Computed values

- abstraction reaction AlH(CH$_3$)$_2$ + CH$_3$ → AlH(CH$_2$)(CH$_3$) + CH$_4$ in the gas phase: ωB97X-D3(BJ) charge on Al in the first product from Hirshfeld population analysis 0.52 e, d(C–H) of the new bond in the second product 1.10 angstrom, Mayer bond order of the second product's new carbon–hydrogen bond 1.00, q$_{Hirshfeld}$(C) in product 2 -0.17 e
- abstraction reaction Al(CH$_3$)$_2$Cl + SiCl$_3$ → Al(CH$_3$)$_2$ + SiCl$_4$ in the gas phase: ωB97X-D3(BJ) charge on Al in the first product from Hirshfeld population analysis 0.37 e, d(Si–Cl) of the new bond in the second product 2.02 angstrom, Mayer bond order of the second product's new silicon–chlorine bond 1.25, q$_{Hirshfeld}$(Si) in product 2 0.34 e
- abstraction reaction AlF$_3$ + SiCl$_3$ → AlF$_2$ + SiCl$_3$F in the gas phase: ωB97X-D3(BJ) charge on Al in the first product from Hirshfeld population analysis 0.60 e, d(Si–F) of the new bond in the second product 1.58 angstrom, Mayer bond order of the second product's new silicon–fluorine bond 1.18, q$_{Hirshfeld}$(Si) in product 2 0.42 e
- vapor-phase abstraction reaction of AlH(CH$_3$)$_2$ with oxygen atoms producing Al(CH$_3$)$_2$ and OH: ωB97X-D3(BJ) charge on Al in the first product from Hirshfeld population analysis 0.37 e, d(O–H) of the new bond in the second product 0.98 angstrom, Mayer bond order of the second product's new oxygen–hydrogen bond 0.99, q$_{Hirshfeld}$(O) in product 2 -0.17 e
- abstraction reaction Al(C$_2$H$_5$)$_3$ + OH → Al(C$_2$H$_4$)(C$_2$H$_5$)$_2$ + H$_2$O in the gas phase: ωB97X-D3(BJ) charge on Al in the first product from Hirshfeld population analysis 0.48 e, d(O–H) of the new bond in the second product 0.96 angstrom, Mayer bond order of the second product's new oxygen–hydrogen bond 1.00, q$_{Hirshfeld}$(O) in product 2 -0.33 e
- abstraction reaction Al(CH$_3$)$_3$ + CH$_3$ → Al(CH$_2$)(CH$_3$)$_2$ + CH$_4$ in the gas phase: ωB97X-D3(BJ) charge on Al in the first product from Hirshfeld population analysis 0.56 e, d(C–H) of the new bond in the second product 1.10 angstrom, Mayer bond order of the second product's new carbon–hydrogen bond 1.00, q$_{Hirshfeld}$(C) in product 2 -0.17 e